## Ni2GeSi (Pmm2), +2% biaxial strain in the (001) plane
PBEsol results
remark: doubtful
strain energy Es: 8.213 meV atom⁻¹

## alpha-Ge3N4, +1% (10-10) biaxial strain
PET-OMAD-S (machine-learned potential) results
strain energy Es: 2.425 meV atom⁻¹
mean in-plane stress (negative in compression): 3.161 GPa

## Ba3HfTi2O9 (Pmm2), -2.4% (100) biaxial strain
PBE results
strain energy Es: 14.75 meV atom⁻¹
mean in-plane stress (negative in compression): -7.290 GPa

## Sc2InAlN4 (R-3m), +2% uniaxial strain along [0001]
PET-OMat-S (machine-learned potential) results
strain energy Es: 5.198 meV atom⁻¹
σ (uniaxial, tension positive): 7.425 GPa

## tetragonal SiS2 (I-42d), -0.8% (001) biaxial strain
r2SCAN results
strain energy Es: 0.391 meV atom⁻¹
mean in-plane stress (negative in compression): -0.194 GPa

## Nb5S8, 2D sheet, ε_biax = +0.8% in plane
PBE results
strain energy Es: 1.423 meV atom⁻¹
mean normal membrane stress (tension positive): 2.214 N/m

## W2S3Se, 2D sheet, uniaxial strain εyy = +0.5%, y in-plane and ⊥ shortest lattice vector
Stillinger-Weber (force field) results
strain energy Es: 0.282 meV atom⁻¹
2D uniaxial stress σ (positive in tension): 0.615 N/m

## CuAl5 (P-3m1), -1.5% uniaxial strain along [0001]
EAM (force field) results
strain energy Es: 0.884 meV atom⁻¹
σ (uniaxial, tension positive): -1.181 GPa

## Ge7Si3 (R3m), -1.6% (10-10) biaxial strain
Tersoff (force field) results
strain energy Es: 6.543 meV atom⁻¹
mean in-plane stress (negative in compression): -3.073 GPa

## t-ZrO2, uniaxially strained by +0.5% along [001]
rigid-ion Morse (force field) results
remark: doubtful
strain energy Es: 0.515 meV atom⁻¹
σ (uniaxial, tension positive): 3.082 GPa

## K2PdCl4 (P4/mmm), +1.5% (001) biaxial strain
SCAN results
strain energy Es: 1.005 meV atom⁻¹
mean in-plane stress (negative in compression): 0.479 GPa

## Ti3AlN (Pm-3m), +1.5% (001) biaxial strain
MACE-MPA-0 (machine-learned potential) results
strain energy Es: 5.147 meV atom⁻¹
mean in-plane stress (negative in compression): 3.814 GPa